Simulation summary

rock-salt ZrN (Fm-3m) / MS2 / density of states within about 0.4 eV of the Fermi energy 0.323 states/eV per atom
RuSeTe (Pmn21), (100) surface, 3.9 Å film / DFT (PBE) / surface energy per unit area 0.8 J/m²